formula & space group & theory & formation energy [eV/atom] \\
\hline
rhombohedral Na$_2$TaNbO$_6$ & R3 & DFT-PBEsol & -2.7 \\
orthorhombic W$_2$SiGe & Pmm2 & DFT (r2SCAN) & 0.1 \\